Computed values

m-HfO2, complex of a Li interstitial and a Sc-for-Hf substitution (Li_i–Sc_Hf), charge +1, spin 1/2, about C1 symmetry, nucleus: O with 1 Li at 2.14 Å, 1 Sc at 2.19 Å and 2 Hf at 2.21 to 2.27 Å, with the most spin; DFT-HSE06; p-orbital spin population in the atom's PAW sphere: 0.642 electrons